* Be$_3$Ga$_7$AlI$_{16}$ (P1): r2SCAN+rVV10 crystal density 4.47 g cm⁻³, energy relative to competing phases 54 meV per atom, cohesive energy (E$_{coh}$) 2.68 eV/atom
* SrHgO$_2$ (R$\bar{3}$m): r2SCAN crystal density 6.58 g cm⁻³, energy relative to competing phases -161 meV per atom, cohesive energy (E$_{coh}$) 3.84 eV/atom
* YNb$_3$O$_3$ (Pm$\bar{3}$m): r2SCAN crystal density 7.64 g cm⁻³, energy relative to competing phases 506 meV per atom, cohesive energy (E$_{coh}$) 6.40 eV/atom, N(E$_F$) 0.74 per eV per atom
* RbBaBiF$_6$ (Cm): r2SCAN crystal density 5.40 g cm⁻³, cohesive energy (E$_{coh}$) 4.38 eV/atom
* TiNbPt$_8$ (P4/m): r2SCAN crystal density 18.33 g cm⁻³, energy relative to competing phases 89 meV per atom, cohesive energy (E$_{coh}$) 6.26 eV/atom, N(E$_F$) 1.18 per eV per atom
* Ba$_5$W$_2$O$_{11}$ (Immm): r2SCAN+rVV10 crystal density 7.03 g cm⁻³, energy relative to competing phases 70 meV per atom, cohesive energy (E$_{coh}$) 6.23 eV/atom
* NaCaVO$_4$ (Cmcm): r2SCAN crystal density 3.05 g cm⁻³, energy relative to competing phases 13 meV per atom, cohesive energy (E$_{coh}$) 5.59 eV/atom
* MgPdPt (Pnma): r2SCAN crystal density 11.76 g cm⁻³, energy relative to competing phases 2 meV per atom, cohesive energy (E$_{coh}$) 4.48 eV/atom, N(E$_F$) 0.34 per eV per atom
* TiTeSe$_4$ (Cmcm): optB86b-vdW crystal density 5.26 g cm⁻³, N(E$_F$) 0.082 per eV per atom
* InAlS$_3$ (Pnnm): r2SCAN+rVV10 crystal density 3.54 g cm⁻³, cohesive energy (E$_{coh}$) 4.14 eV/atom
* lithium hydroxide (LiOH) (P2$_1$3): r2SCAN crystal density 1.73 g cm⁻³, energy relative to competing phases 56 meV per atom, cohesive energy (E$_{coh}$) 3.84 eV/atom [measured: LiOH (P4/nmm): density = 1430 kg/m³, cohesive energy = 1111.1 kJ/mol (298.15 K, atomisation enthalpy at 298 K)]
* lithiowodginite (LiTa$_3$O$_8$): r2SCAN crystal density 8.19 g cm⁻³, energy relative to competing phases -10 meV per atom, cohesive energy (E$_{coh}$) 7.05 eV/atom
* ordered Ba$_{0.5}$Sr$_{0.5}$Pt (Pmmn): r2SCAN+rVV10 crystal density 9.30 g cm⁻³, cohesive energy (E$_{coh}$) 4.91 eV/atom, N(E$_F$) 0.134 per eV per atom
* GaAlS$_3$ (P$\bar{3}$m1): r2SCAN+D4 crystal density 3.21 g cm⁻³
* NbOs (Pm$\bar{3}$m): PBE crystal density 14.52 g cm⁻³, cohesive energy (E$_{coh}$) 7.81 eV/atom, N(E$_F$) 1.14 per eV per atom
* ThRu$_2$Be$_3$ (P6/mmm): r2SCAN crystal density 9.00 g cm⁻³, cohesive energy (E$_{coh}$) 5.21 eV/atom, N(E$_F$) 0.819 per eV per atom
* K$_2$Pd$_3$Sb (R$\bar{3}$m): r2SCAN crystal density 6.66 g cm⁻³, energy relative to competing phases -22 meV per atom, cohesive energy (E$_{coh}$) 3.13 eV/atom, N(E$_F$) 0.25 per eV per atom
* alpha-gadolinium metaborate: r2SCAN crystal density 4.84 g cm⁻³, energy relative to competing phases 2 meV per atom, cohesive energy (E$_{coh}$) 6.91 eV/atom
* Ni$_3$GaAl$_2$ (P$\bar{3}$m1): r2SCAN crystal density 7.05 g cm⁻³, energy relative to competing phases 10 meV per atom, cohesive energy (E$_{coh}$) 4.57 eV/atom, N(E$_F$) 0.40 per eV per atom
* NaBaH3 (R-3c): r2SCAN crystal density 3.43 g cm⁻³, cohesive energy (E$_{coh}$) 2.50 eV/atom
* boron monoselenide (BSe) (R$\bar{3}$m): r2SCAN+D4 crystal density 4.57 g cm⁻³
* LaYbBiTe (F$\bar{4}$3m): r2SCAN+rVV10 crystal density 8.08 g cm⁻³, energy relative to competing phases 44 meV per atom, cohesive energy (E$_{coh}$) 4.41 eV/atom, N(E$_F$) 0.74 per eV per atom
* LaNiH$_4$ (Cmcm): r2SCAN crystal density 5.87 g cm⁻³, cohesive energy (E$_{coh}$) 3.54 eV/atom, N(E$_F$) 0.17 per eV per atom
* Ca$_2$NiPt (Pm$\bar{3}$m): r2SCAN crystal density 6.78 g cm⁻³, energy relative to competing phases 210 meV per atom, cohesive energy (E$_{coh}$) 4.04 eV/atom, N(E$_F$) 0.32 per eV per atom